Computed values

O vacancy near the amorphous Al2O3/amorphous InGaZn4O7 interface, 5.1 Å deep in the a-Al2O3 layer measured from interface 2, bonded to 3 Al by TASK (remark: one site in one model; a lower structure may be missing; the same calculation in HSE06 missed its lab check) → effective U for charge state +1 -0.93 eV
amorphous Al2O3 with 7.2 OH per nm², butylphosphonic acid adsorbed, 1.11 nm² cell by HSE06-D3(BJ)//r²SCAN+rVV10 (remark: not checked against measurements; one patch of a glass that a learned potential made; the slab has a lower form) → molecular E_ads, negative for exothermic adsorption -2.58 eV
Ge:C (Fd-3m, [C] = 6.8×10²⁰ cm⁻³, 1.56% of Ge sites), neutral dopants in a periodic supercell, undoped r2SCAN lattice parameters, without SOC, CBM taken at L by r2SCAN (remark: not checked against measurements; the doped cell is a semimetal) → conduction-band velocity normalised to the undoped value, after correction for supercell folding, at the energy to which one electron per dopant would fill the band 0.89, unfolded conduction-band spectral weight at the Fermi level expected for one electron per dopant 73 %, C character of the conduction band at the Fermi level corresponding to one electron per dopant 5.8 %, pre-doping CB weight on the replaced atom at E_F for 1 e⁻ per dopant 1.6 %
low-density non-crystalline InGaZnO4 (mass density 5.24 g/cm³), nearest metal to an H on metal at an O vacancy holding two H (charge +2) by HSE06 ΔSCF on r²SCAN geometries (remark: not checked against measurements; a learned potential made the glass; some sites include a lasting rearrangement of the glass) → 1-standard-deviation spread of the Ga 2p XPS chemical shift over the 6 sites at which that atom is gallium 0.11 eV
bare TiN(100), tetrakis(dimethylamido)zirconium adsorbed on a full inhibitor layer of bis(dimethylamino)dimethylsilane (bound by SiMe2(NMe2)2 → SiC4H12N* + C2H6N*; 1.1 per nm²), less one molecule per cell,, 1.78 nm² cell, gas at 10 Pa by transition-state theory on optB88-vdW//r²SCAN+rVV10 (remark: not checked against measurements; its electronic state is in doubt; with estimated vibrations) → log10 θ_eq of the intact molecule at 250 °C, neglecting reactions 0.0
N DB with three Al back bonds near the Al2O3/(0001) Al0.25Ga0.75N interface, 1.1 Å into the Al0.25Ga0.75N from interface 2, the N face, (000-1), of Al0.25Ga0.75N against Al2O3, total charge +1, reaction: among the atoms of N-H + H on an anion, a step that breaks N-H, Al-O and O-H and forms N-H and O-H by r²SCAN + transition-state theory with a kT/h prefactor (remark: one path at one site in one model; a more direct path may be much lower; not checked against measurements) → log₁₀ of the forward reaction rate (s⁻¹) including zero-point energy at 125 °C -10.6, log₁₀ of the forward reaction rate (s⁻¹) including zero-point energy at 400 °C -0.8, log10 of the reverse-reaction rate per second with zero-point vibrational energy correction, 125 °C 1.1, log10 of the reverse-reaction rate per second with zero-point vibrational energy correction, 400 °C 6.2
(111) facet of CoSi2, Si-terminated, with adsorbed Si atoms, supercell area of 1.12 nm² by r²SCAN+rVV10//rev-vdW-DF2 (remark: not checked against measurements; lies above a mixture of thinner and denser layers in rev-vdW-DF2) → mean energy of formation per adsorbate from SiH4(g) and H2(g) at 2.7 per nm² -0.26 eV, mean energy of formation per adsorbate from SiH4(g) and H2(g) at 5.4 per nm² -0.08 eV, mean energy of formation per adsorbate from SiH4(g) and H2(g) at 8.1 per nm² -0.16 eV, mean energy of formation per adsorbate from SiH4(g) and H2(g) at 10.8 per nm² -0.17 eV, mean energy of formation per adsorbate from SiH4(g) and H2(g) at 13.5 per nm² -0.24 eV
β-Si3N4(0001) with NH2 and NH coverages of 6.0 and 6.0 nm⁻², band of the Si-N stretch of NH2 bonded to Hf and Si (mixed with the motion of the slab's own bonds; one mode per cell) at the reacting site after the step N-H* + Hf(NEtMe)4 → N-Hf(NEtMe)3* + HNEtMe, 1.5 nm² surface cell by rev-vdW-DF2 (remark: the product may have lower forms) → mean length of the bonds involved in the stretch 1.770 Å
amorphous InGaZnO_x (In/Ga/Zn molar ratio 4/2/3), O atom (bonded to 1 In, 1 Ga and 2 Zn; 3.97 Å from the defect) at interstitial H (charge -1; as a hydroxyl; nearest metals Zn at 2.4 Å, Zn at 2.4 Å, Ga at 2.5 Å, Zn at 2.6 Å and Ga at 2.8 Å) by r2SCAN (remark: not checked against measurements; a learned potential made the glass; it may ionize in a larger cell; metals trap two of the electrons, and in HSE06 such forms are almost never as stable as charge +1; without the cell's charged background, about 0.2 eV higher per unit of positive charge; with the core hole its sign may differ) → ΔE_B(O 1s, initial state) with respect to the pristine-film O average 0.18 eV, initial-state O 1s core-level binding energy shift relative to the same atom in the defect-free structure -0.10 eV
the gas-phase dissociation GaHFCl → GaHCl + F by ωB97M-V//ωB97X-D3(BJ) (remark: not checked against measurements) → bond dissociation energy (BDE) at 0 K 5.41 eV
Pt(CH3)2(ads) → Pt(CH2)(CH3)(ads) + H(ads) on the Pt(111) surface by r²SCAN+rVV10//rev-vdW-DF2 (remark: this method puts whole depositions too far uphill) → reaction energy with each species adsorbed separately -0.51 eV
B4 OZn, zinc-site vanadium, charge +2, spin 1/2, about Cs symmetry, nucleus: V with 4 O at 1.80 to 1.82 Å, part of the defect and with the most spin by r²SCAN on HSE06 geometries (remark: not checked against measurements) → eQV_zz/h (⁵¹V) -7.82 MHz
MIM structure with a monoclinic HfO2(010) dielectric and TiN(001) electrodes, interstitial H (3.1 Å into the electrode from the electrode's outer plane; nearest its centre are H at 0.0 Å, Ti at 1.7 Å and Ti at 1.7 Å) in a stack by PBEsol on r²SCAN geometries (remark: atoms' shifts narrowly missed their lab check; one small model of the interface; the stack has a lower, rebuilt form) → defect-induced initial-state ΔE_B(Ti 2p) for one atom at a distance of 3.5 Å from the defect center 0.02 eV
O-site N dopant in amorphous InGaZnO (In/Ga/Zn = 1/1/2), E_F = E_C, relative to ½N2 and ½O2, O site bonded in the pristine host to Zn at 1.96, 1.97 and 2.12 Å and In at 2.17 Å by DD-PBE0 (remark: a learned potential made the glass; not checked against measurements, and a related check on crystals missed; one site in one model) → E^f (q = +1) 6.69 eV, E^f (q = -1) 3.40 eV
Ni(CH3)Cl* + H* -> NiCl* + CH4* on Al/Ni-terminated NiAl (110) by optB88-vdW//rev-vdW-DF2 (remark: the same calculation in rev-vdW-DF2 missed its lab check; the saddle is only one stage's, and another may be higher; DFT didn't follow the whole path) → activation barrier with respect to the separately adsorbed reactants 0.40 eV
gaseous SrBr, name: strontium monobromide by ωB97X-D3(BJ) → Hirshfeld partial charge on strontium 0.45 e, Hirshfeld partial charge on bromine -0.45 e, Hirshfeld spin density on Sr 0.97, Hirshfeld spin density on Br 0.03
the first transition state in the aqueous cleavage of the Hf-O bond of Hf(OH)3-OHf(OH)3 (a cluster model of HfO2) by NH2OH (by its O), 3 further explicit waters, etchant at 1 mol/L, a path on which the metal first binds the new group; at this point: Hf-O forms and H transfer by B3LYP-D4/C-PCM → r(Hf–O_leaving) 2.003 Å, imaginary frequency (absolute value) 93 cm^-1, r(Hf–O, forming) 3.179 Å, angle between the incoming and leaving groups at the reaction center 73 deg
HfO4Si (space group I41/amd), V_Hf, N↑ − N↓ equivalent to 1 μB at q = -1 and 0 μB at q = -2 by DD-r²SCAN (remark: one charge is never the lowest (negative U); such values missed their lab check) → emission linewidth at 0 K for electron capture by the -1 charge state 0.65 eV
Ag (space group Fm-3m), free-standing 3.05 nm thick (110) film, 21 atomic layers, 300 K, current along [001] by PBEsol + non-self-consistent spin-orbit coupling on rescaled r²SCAN geometries (remark: not checked against measurements) → ballistic conductance normalised to width 29.7 G₀/nm, ballistic conductance per unit area 0.765 ×10¹⁵ S/m², ballistic conductance per area normalized to the bulk value 0.879, conductivity normalised by its bulk value at the same constant τ 0.771
silicon on hafnium's site in a stack of monoclinic HfO2(010) sandwiched between Pt(111) electrodes, in the m-HfO2 dielectric, 3.2 Å from the terminating plane of the electrode at interface 1, first shell of 7 O, density per area 9.4×10¹³ cm⁻² by r2SCAN (remark: one site in one model; the defect moves or rebonds away from this site; only its sign was checked against measurements) → shift of the metal/oxide barrier for electrons (positive toward higher effective work function) -0.13 eV
electron-attachment-induced fragmentation of vapor-phase NbI3 into NbI2⁻ and neutral I by CCSD(T)//ωB97X-D3(BJ) (remark: not checked against measurements; includes a large, rough spin-orbit shift) → E_th (thermochemical, 0 K) 0.96 eV
gas-phase dissociative electron attachment e⁻ + Ga(allyl)Me2 → Ga(allyl)Me + CH3⁻ by CCSD(T)//ωB97X-D3(BJ) (remark: not checked against measurements) → E_th (thermochemical, 0 K) 3.17 eV
•Si≡C3 defect near the SiO2/4H-SiC(1-100) interface, 0.3 Å into the 4H-SiC from interface 2, total charge 0, reaction: Si• + H2 → Si-H + H by HISS (remark: one path at one site in one model; the same calculation in HSE06 missed its lab check) → forward activation energy 0.70 eV
H-terminated Si(110) (one H per top-layer Si atom), C atom (in C5H9O2; bonded to H, O and 2 C) of reacted acetylacetone (enol) (turned into C5H9O2 (with H from the slab, on Si)), surface coverage 0.80 nm⁻² by r²SCAN ΔSCF on r²SCAN+rVV10 geometries (remark: not checked against measurements; other products may be lower) → C 1s CLS (ref. C in gas-phase acacH, bonded to O and 2 C, heavy-neighbour distances 1.25, 1.43 and 1.50 Å) -1.75 eV, initial-state part of the C 1s shift (relative to C bonded to O and 2 C in gaseous Hacac, 1.25, 1.43 and 1.50 Å from its heavy neighbours) -0.28 eV, final-state (screening) part of the C 1s shift (relative to C bonded to O and 2 C in gaseous Hacac, 1.25, 1.43 and 1.50 Å from its heavy neighbours) -1.47 eV
Ru(CH3NC(CH3)NCH2)(Me-amd)(CO)2 adsorbed on Ru(0001), Me-amd: N,N'-dimethylacetamidinate by RPBE//rev-vdW-DF2 (remark: the same calculation in rev-vdW-DF2 missed its lab check; some starts fell apart, so it may be short-lived) → ΔE_form, energy zero set by solid Ru and CH4, NH3, H2O and H2 gases 14.52 eV
pristine monoclinic HfO2(-111), C atom (bonded to 3 H and C; 1.8 Å above the adsorbate-free surface's top heavy atom) of intact adsorbed GaEt3, surface coverage 0.76 nm⁻² by r²SCAN ΔSCF on r²SCAN+rVV10 geometries (remark: not checked against measurements) → shift in carbon 1s binding energy from that of carbon bonded to 3 H and one C in gaseous triethylgallium (TEG) -0.60 eV, initial-state part of the C 1s shift (relative to C bonded to 3 H and C in gaseous GaEt3) 0.67 eV, final-state (screening) part of the C 1s shift (relative to C bonded to 3 H and C in gaseous GaEt3) -1.27 eV
gaseous GeI3, name: triiodogermyl radical by ωB97M-V without VV10//ωB97X-D3(BJ) (remark: not checked against measurements) → mean static electronic polarisability 21.8 Å^3
α-cristobalite SiO2(101) with 4.9 single silanols per nm², C atom (in a molecule with no bond to the surface; bonded to 3 H and C; one of 6 alike) of intact adsorbed SiH2(NHtBu)2, coverage 0.61 per nm² by r²SCAN+rVV10 → d(C–H) 1.09 Å, C–C bond length 1.53 Å, height relative to the topmost heavy atom of the surface before adsorption 2.4 Å
elementary step C2H4* → CH2CH* + H* over the silicon-terminated (021) facet of C49-phase TiSi2 (axis convention a < c < b) by r²SCAN+rVV10//rev-vdW-DF2 (remark: not checked against measurements) → reaction energy with each species adsorbed separately -0.03 eV
layered hexagonal GaN, held flat, with Si substituted on 6.25% of cation sites and 2.08% of cation sites left vacant for charge compensation, stress-free, Ga44Si3N48 SQS supercell, one configuration by r2SCAN (remark: not checked against measurements) → energy referenced to the wurtzite polymorph 464.9 meV per formula unit
YAG (Al5O12Y3) (space group Ia-3d), Ti_Y by HSE06 (remark: this method missed its lab check) → most positive stable charge 1 e, lowest thermodynamically stable charge state -1 e
gas-phase ion-pair production with cation rearrangement (e⁻ + TiCl3(NSi2H6) → TiCl2(NSi2H6)⁺ + Cl⁻ + e⁻) by ωB97M-V//ωB97X-D3(BJ) (remark: not checked against measurements) → E_th (thermochemical, 0 K) 7.77 eV